{"formula": "aqueous oxidation of the Si-Si bond of Si(OSiH3)(SiH3)2-SiH3 (a cluster model of silicon under its native oxide) by HO2⁻", "case": "3 further explicit waters, etchant at 1 mol/L, multistep oxidation", "xc": "LC-ωPBE-D3(BJ)/SMD//B3LYP-D4", "remark": "this method missed its lab check; the change with temperature is unreliable; rough, as its top isn't a saddle", "log10 of the pseudo-first-order Eyring rate constant per bond in s⁻¹ at 80 °C and 1 mol/L etchant": 6.2}